Computed values

| Compound | Theory | Remark | Result |
|---|---|---|---|
| Ni(111)–Ca-terminated CaTiO3(010) (orthorhombic perovskite type) interface | r2SCAN+rVV10 | this method failed a lab check: a work of adhesion's change between two substrates | ideal work of separation 1.19 J m⁻²; work of adhesion (limited to the metal's work of cohesion) 1.19 J m⁻²; contact angle (CA) 121 deg |
| CsCl-type YbIn(100) with a fcc Pt(100) overlayer, coincidence cell 3 | r2SCAN+rVV10 | - | ideal work of separation 4.39 J m⁻²; minimum atom–atom distance between film and substrate 2.86 Å; contact potential difference Φ(film) − Φ(substrate) 3.00 eV |
| trigonal HfS2(0001) with a cubic CsH(100) overlayer | r2SCAN+rVV10 | - | ideal work of separation 0.338 J m⁻²; minimum atom–atom distance between film and substrate 3.61 Å; potential step due to the interface dipole -1.99 eV |
| tetragonal HgCdTe2(112) [zincblende (110)] with a fcc Pb(111) overlayer | r2SCAN+rVV10 | this method failed a lab check: work of separation | ideal work of separation 0.460 J m⁻² |